First-principles data

Q: What does r2SCAN give for Pd2Ag5Al in Pbam?
A: The interband ε2 at 3 eV is 6.9 and the interband ε2 at 5 eV is 4.8.

Q: What does r2SCAN give for ZrCoSi3 in Cmmm?
A: The shortest Co–Si bond length is 2.15 Å and the shortest Zr–Si bond length is 2.85 Å.

Task: estimate the r2SCAN result for CaLaGe3 in Cmcm.
Answer: nearest-neighbour Ge–Ge distance 2.51 Å, shortest Ca–Ge bond length 3.06 Å and shortest La–Ge bond length 3.27 Å

Task: estimate the r²SCAN shifted to the HSE06 gap result for FrCm(SO4)2 in P-3.
Answer: direct absorption onset at α = 1 μm⁻¹ 7.22 eV, calculated E_onset − Eg 0.42 eV, direct absorption onset at α = 10 μm⁻¹ 7.96 eV, direct absorption coefficient at 589 nm 0.00 per μm and maximum theoretical PV efficiency for a 0.5-micrometer-thick absorber (direct absorption only) 0.0 %

Q: What does r2SCAN give for Y2Fe6Co6P7 in P-6?
A: The formation energy per atom is -0.7 eV atom⁻¹.

Task: estimate the r2SCAN result for Ba2Ca3 in Cmce.
Answer: 5p-projected electron count per Ba site in the occupied bands 6.0 and centroid of the occupied Ba 5p PDOS (EF = 0) -14.74 eV

Q: What does r2SCAN give for CeAsP4 in P21/m?
A: The formation energy per atom is -0.6 eV atom⁻¹.

Q: What does r²SCAN+rVV10 give for NpSe2Cl2 in C2/m?
A: The bulk elastic modulus is 20 GPa.

Task: estimate the r²SCAN+rVV10 result for Na2CrPa2Se6 in P-1.
Answer: energy above the hull (EAH) 70 meV per atom, cohesive energy 4.64 eV atom⁻¹, calculated density 5.77 g/cm^3 and formation energy per atom including spin-orbit coupling -1.370 eV atom⁻¹

Q: What does r2SCAN give for Mn7Al12 in P-1 (remark: metallic, and in good metals electrons carry most of the heat)?
A: The bulk/shear modulus ratio is 1.23, the compressional wave velocity is 6.85 km s⁻¹, the transverse acoustic velocity is 4.28 km s⁻¹, the Debye sound velocity vD is 4.72 km s⁻¹, the Debye temp. is 575 K and the κ_min is 1.4 W/m·K.

Task: estimate the r²SCAN+rVV10 result for Sb-121 Mossbauer data on Cs7SbH2Br2 in Imm2.
Answer: isomer shift (IS) at the Sb site relative to InSb 0.36 mm/s, Sb quadrupole interaction eQV_zz -1.34 mm/s, EFG Vzz (Sb) 3.06 ×10²¹ V/m² and antimony electric field gradient (EFG) asymmetry parameter 0.19

Task: estimate the r2SCAN result for ScPt2Al in Fm-3m.
Answer: D(EF) 0.42 per eV per atom

Task: estimate the r²SCAN+rVV10 result for LiUPuSe4 in Imma.
Answer: calculated band gap Eg 0.0 eV

Q: What does r²SCAN+U give for NaUBr5 in C2/c?
A: The 6d-projected electron count per U site in the occupied bands is 2.2, the 5f-projected electron count per U site in the occupied bands is 2.8, the normalized first moment of the occupied U 5f projected density of states about the VBM is -0.55 eV, the 4p-projected electron count per Br site in the occupied bands is 5.3 and the normalized first moment of the occupied Br 4p projected density of states about the VBM is -1.64 eV.

Task: estimate the r2SCAN result for Ca2MgTeO6 in C2/m.
Answer: DOS effective mass md* of the conduction band 0.56 m_0, effective density of states in the conduction band at 300 K 1e+19 cm^-3, energy separation between the two lowest conduction bands 2.34 eV, hole effective mass 2.0 m_0, density-of-states mass md* for holes 3.0 m_0 and hole effective density of states (Nv) at 300 K 1.3e+20 cm^-3

Q: What does r2SCAN give for Ho2RhSi3 in P63/mmc?
A: The small-sphere absorption in water over the 400–700 nm range is 14 μm²/μm³ and the small-sphere absorption in water over the 700–1350 nm range is 5.4 μm²/μm³.

Task: estimate the r²SCAN+rVV10 shifted to the HSE06 gap result for RbAgCdS2 in Cmme.
Answer: long-wavelength index of refraction 2.21, clamped-ion dielectric permittivity ε(∞) 4.89, refractive index at 589 nm 2.32, static electronic birefringence 0.018, birefringence at 589 nm 0.036 and V-number 14

Task: estimate the r2SCAN result for LaMg2CrN4 in Pmn21.
Answer: DOS effective mass md* of the conduction band 4.0 m_0, effective density of states in the conduction band at 300 K 2e+20 cm^-3, energy of the next same-spin conduction band above the lowest conduction band 0.00 eV, separation between Ec↑ and Ec↓ 0.79 eV, hole effective mass 4.2 m_0 and density-of-states mass md* for holes 6.6 m_0

Q: What does r2SCAN give for HgZn3(CO3)4 in R32?
A: The average net Bader charge per Hg atom is 1.23 e, the average net Bader charge per Zn atom is 1.47 e, the average net Bader charge per C atom is 2.38 e and the average net Bader charge per O atom is -1.27 e.

Task: estimate the r²SCAN shifted to the HSE06 gap result for Bi3In5O12 in Ia-3d.
Answer: long-wavelength index of refraction 2.24, clamped-ion dielectric permittivity ε(∞) 5.00, refractive index at 589 nm 2.33, V-number 17, direct absorption onset at α = 1 μm⁻¹ 3.74 eV and calculated E_onset − Eg 0.12 eV

Q: What does r²SCAN+U give for PaNpVO6 in P-31c?
A: The absolute local spin moment on Np including SOC is 2.57 μ_B, the absolute local spin moment on V including SOC is 1.50 μ_B and the net spin magnetic moment including spin–orbit interaction is 4.87 μB per formula unit.

Task: estimate the r2SCAN result for Na5CuAs2 in P63/mmc.
Answer: average net Bader charge per Na atom 0.79 e, average net Bader charge per Cu atom -0.40 e and average net Bader charge per As atom -1.79 e

Measurements on Fe3Co (phase not stated) find a saturation moment per atom of 2.5 μB (approximate peak value of Fe-Co alloys near this composition).
Q: What does r2SCAN give for Fe3Co in P2/m?
A: The net spin moment is 2.5 μB per atom.

Q: What does r²SCAN+rVV10 give for BaPdAs in I41md?
A: The 5p-projected electron count per Ba site in the occupied bands is 6.0, the centroid of the occupied Ba 5p PDOS (EF = 0) is -13.08 eV, the 4d-projected electron count per Pd site in the occupied bands is 9.4, the centroid of the occupied Pd 4d PDOS (EF = 0) is -2.80 eV, the 4s-projected electron count per As site in the occupied bands is 1.7 and the centroid of the occupied As 4s PDOS (EF = 0) is -10.43 eV.